Calculated properties

amorphous form of InGaZnO₄, O atom (bonded to 1 In and 2 Ga; 3.02 Å from the defect) (the lower in coupling of 2 such) at interstitial H (charge +1; as a hydroxyl; nearest metals Ga at 2.5 Å, Ga at 2.6 Å, In at 2.6 Å, Ga at 2.9 Å and Zn at 3.1 Å); HSE06 on r2SCAN geometries (remark: such values missed their lab check; a learned potential made the glass; the sign means little, as η is near 1); quadrupole coupling C_Q of ¹⁷O 4.59 MHz